[MACE-MPA-0 (machine-learned potential)] α-B2Mo [No. 191], strained +2.25% in shear between [0001] and [11-20]: lowest zone-center optical phonon frequency (negative if imaginary) = 306.0 cm-1
[DFT-PBEsol] defect chalcopyrite HgGa2Se4 [I-4], -3% biaxial strain in the (110) plane, other dimensions held: mh* (harmonic average over directions) = 0.192 mₑ, strain-induced change in total energy = 14.67 meV per atom, average in-plane stress (tensile positive) = -3.144 GPa